Calculated properties

RbCa2Cl5 [Immm] by DFT-PBEsol -> lowest zone-centre optic mode frequency (negative when imaginary) 40.52 cm^-1
CuIn₂AsS₂ [I4̄m2] by r²SCAN+D3(BJ)-ATM -> volume per atom 23 Å^3/atom
Hg₂AsI₂ [P1̄] by r²SCAN+D3(BJ) (remark: without LO-TO splitting) -> highest optical phonon frequency at Γ 246 cm^-1
GaBP₂ [P3m1] by DFT-PBEsol (remark: without LO-TO splitting) -> highest optical phonon frequency at Γ 727 cm^-1
Hf₂ZrS₅Se [Cm] by optB88-vdW -> volume per atom 23 Å^3/atom
Ti2Te [P63/mmc] by MACE-MPA-0 (machine-learned potential) -> volume per atom 20 Å^3/atom
rock-salt CaSe [Fm-3m] by DFT (LDA) -> calculated band-gap energy 1.7 eV [experimental value: band gap 3.85 eV (NaCl structure, 2 K, indirect, X-Gamma)]
AlB2-type TiB₂, under uniaxial strain of -2.25% in the [112̄0] direction, other dimensions fixed by MS1 -> DOS within ~0.2 eV of E_F 0.131 states/eV per atom, energy relative to the unstrained structure 9.604 meV atom⁻¹, σ (uniaxial, tension positive) -16.11 GPa
CdIn2GeO6 [R-3] by DFT (r2SCAN) -> hole effective mass (harmonic mean over directions) 1.617 m_0
Sr2PbO4-type Cd₂SnO₄, (100)-plane biaxial strain: +2.4% by DFT-PBEsol -> energy relative to the unstrained structure 9.776 meV atom⁻¹, mean in-plane normal stress in the tension-positive convention 5.001 GPa
Sc₂VPd₃ [P2/m] by PET-OMat-S (machine-learned potential) -> highest Γ-point phonon frequency of the simulation cell 230.4 cm^-1
Ag2HgGaF6 [C2/m] by DFT-PBEsol -> DOS within ~0.2 eV of E_F 0.233 states/eV per atom
Rb2TeBr4I2 [C2/m] by optB88-vdW -> volume per atom 39 Å^3/atom
Na₂Be₂SbAs [P6̄m2], (1,1) superlattice by r²SCAN+D3(BJ) -> calculated band-gap energy 1.0 eV
VPtSi [P6₃/mmc] by DFT (r2SCAN) -> density ρ 10.61 g/cm³, average nearest-neighbour interatomic distance 2.553 Å, a 4.205 Å, c 5.604 Å, average of the 7 shortest interatomic distances from the Pt site 2.642 Å
Sc₂TiO [P6₃/mmc], constrained to the Sc₂ZrO lattice by PBEsol+DMFT -> max. long-lived d moment (PM state) 0.304 Bohr magnetons, largest instantaneous d-shell magnetic moment 1.712 Bohr magnetons, ratio of the quasiparticle effective mass to the band mass 1.129